Simulation summary

| formula | space group | system | method | remark | computed band gap [eV] | experiment |
|---|---|---|---|---|---|---|
| GeS | R3m, rhombohedral | +1% [0001] uniaxial strain | PBEsol0 | doubtful: the step to a band edge, which was taken from another method's bands, may not hold here | 0.8 | unstrained GeS (phase not stated): band gap 1.65 eV (direct) |